First-principles data

LuInO3 (No. 185), at a temperature of 600 K by r²SCAN -> phonon thermal conductivity 4.6 W m⁻¹ K⁻¹, isotopically pure lattice thermal conductivity 4.6 W m⁻¹ K⁻¹, κ_lat (grain size 100 nm) 3.1 W m⁻¹ K⁻¹, thermal diffusivity due to phonons 1.6 mm²/s, volumetric heat capacity at constant volume 2.88 MJ/(m³ K), anharmonic linewidth/frequency (heat-capacity-weighted, %) 4.6